Simulation summary

At the DFT (r2SCAN) level, the (111) face of As2 Pd2 Sr1 (P4/nmm) shows a surface energy per unit area of 0.75 J m⁻².
According to DFT (r2SCAN), the (010) surface of Cr2GeO6 (Pmn21) has a surface energy per unit area of 1.24 J m⁻².
According to r2SCAN+U, the (01-12) face of Ca1 Fe1 Mo1 O24 P6 Sb2 (R3) has a surface energy per unit area of 0.93 J m⁻².
At the DFT (r2SCAN) level, the (010) surface of B2CS (Pmc21) shows a surface energy per unit area of 0.28 J m⁻².